Simulation summary

O-site F dopant in a-InGaZnO₄ (3 K/ps quench), O position, pre-defect bond distances (Å): 1.90 (Ga), 1.92 (Zn), 2.01 (Zn), 2.30 (In)
functional: hybrid DFT (HSE06)
remark: a learned potential made the glass; not checked against measurements; one site in one model
ΔE for filling V_O with ½F₂ (q = 0 → +1, E_F = E_CBM, negative if favorable): -4.15 eV
ΔE for filling V_O with ½F₂ (q = +2 → +1, E_F = E_CBM, negative if favorable): -3.97 eV